PtCu6 (R-3m) by PET-MAD-S 1.6 (machine-learned potential) => lowest optical phonon at the zone centre (negative if imaginary) 87.02 cm⁻¹
Sc5SiS5 (C2/m) by DFT-PBEsol => lowest optical phonon at the zone centre (negative if imaginary) 129.2 cm⁻¹
Ni3InBi (P-6m2) by PET-OMat-S (machine-learned potential) => lowest optical phonon at the zone centre (negative if imaginary) 67.28 cm⁻¹
InAl2P2Sb (I-4m2) by PET-OMAD-S (machine-learned potential) => lowest optical phonon at the zone centre (negative if imaginary) 68.29 cm⁻¹
Co8Au (I4/mmm) by DFT-PBEsol => lowest optical phonon at the zone centre (negative if imaginary) 114.7 cm⁻¹
HfTiGe (I4/mmm) by MACE-MPA-0 (machine-learned potential) => lowest optical phonon at the zone centre (negative if imaginary) 86.40 cm⁻¹
BaLa2Se3 (P-3m1) by DFT-PBEsol => lowest optical phonon at the zone centre (negative if imaginary) 75.75 cm⁻¹
CaPdNiAl5 (Imm2) by SevenNet-0 (machine-learned potential) => lowest optical phonon at the zone centre (negative if imaginary) 77.82 cm⁻¹
TaIrRh (P6_3/mmc) by DFT-PBEsol => lowest optical phonon at the zone centre (negative if imaginary) 84.46 cm⁻¹
PtPd2Au (C2/m) by DFT-PBEsol (remark: doubtful: it relaxed to a cell whose proportions differ from the given one's by over 8%) => lowest optical phonon at the zone centre (negative if imaginary) 51.50 cm⁻¹
Pb2AuI7 (P-1) by DFT-PBEsol => lowest optical phonon at the zone centre (negative if imaginary) 21.73 cm⁻¹
Pd2CuSn4 (R-3m) by PET-OMAD-S (machine-learned potential) => lowest optical phonon at the zone centre (negative if imaginary) 58.37 cm⁻¹
AlIn2Se3 (P1) by MACE-MPA-0+D3(BJ) (machine-learned potential) => lowest optical phonon at the zone centre (negative if imaginary) 41.40 cm⁻¹
Zr2GaC (R3m) by DFT-PBEsol => lowest optical phonon at the zone centre (negative if imaginary) 104.6 cm⁻¹
TiMnFeCo (F-43m) by DFT-PBEsol => lowest optical phonon at the zone centre (negative if imaginary) 199.6 cm⁻¹
ZnNbF6 (R-3) by DFT-PBEsol => lowest optical phonon at the zone centre (negative if imaginary) 93.10 cm⁻¹
FeCo4Ni7 (P-1) by MEAM (force field) => lowest optical phonon at the zone centre (negative if imaginary) 137.0 cm⁻¹
HfTiS2Se2 (C2/m) by rVV10 => lowest optical phonon at the zone centre (negative if imaginary) -103.6 cm⁻¹
VMoSi (P-62m) by PET-OMat-S (machine-learned potential) => lowest optical phonon at the zone centre (negative if imaginary) 88.24 cm⁻¹
WTiO4 (P2_1) by MACE-MPA-0 (machine-learned potential) => lowest optical phonon at the zone centre (negative if imaginary) 88.83 cm⁻¹
Au4In2Sb (R-3m) by DFT-r2SCAN (remark: doubtful: it relaxed to a cell whose proportions differ from the given one's by over 8%) => lowest optical phonon at the zone centre (negative if imaginary) 39.52 cm⁻¹
In4GaAs4Sb (Imm2) by SevenNet-l3i5 (machine-learned potential) => lowest optical phonon at the zone centre (negative if imaginary) 34.15 cm⁻¹
HfTi4C2N3 (C2/m) by DFT-PBEsol => lowest optical phonon at the zone centre (negative if imaginary) 186.8 cm⁻¹
Y2Zn6Ge3 (P-62m) by PET-MAD-S 1.6 (machine-learned potential) => lowest optical phonon at the zone centre (negative if imaginary) 61.53 cm⁻¹
ScPdCu (Cmcm) by MACE-MPA-0 (machine-learned potential) => lowest optical phonon at the zone centre (negative if imaginary) 49.58 cm⁻¹
TiTaNb2N4 (P4mm) by PET-OMat-S (machine-learned potential) => lowest optical phonon at the zone centre (negative if imaginary) 87.32 cm⁻¹
Zr8Au (I4/mmm) by DFT-PBEsol => lowest optical phonon at the zone centre (negative if imaginary) 44.62 cm⁻¹
Mg4RhNi (I422) by DFT-PBEsol => lowest optical phonon at the zone centre (negative if imaginary) 69.86 cm⁻¹
HfVO4 (P2/c) by DFT-PBEsol => lowest optical phonon at the zone centre (negative if imaginary) 110.6 cm⁻¹
RuIrPd (P3m1) by DFT-PBEsol => lowest optical phonon at the zone centre (negative if imaginary) 58.24 cm⁻¹
SrCa2O3 (P-3m1) by DFT (LDA) => lowest optical phonon at the zone centre (negative if imaginary) 126.4 cm⁻¹
ZrNi2Sn (P6_3/mmc) by MACE-MPA-0 (machine-learned potential) => lowest optical phonon at the zone centre (negative if imaginary) 94.26 cm⁻¹